DFT results

HSE06 run on MnRh5Ag2 (I4/mmm) (remark: not the ground state; doubtful: it includes the strain energy of another functional's geometry) finished: enthalpy of formation = 0.04 eV per atom
LDA run on ZrCu4Ga (#216) finished: enthalpy of formation = -0.17 eV per atom
PET-OMat-S (machine-learned potential) run on GeSn4S2Te3 (#139) finished: enthalpy of formation = -0.24 eV per atom
PET-MAD-S 1.6 (machine-learned potential) run on ScCu5Sb (#123) finished: enthalpy of formation = 0.05 eV per atom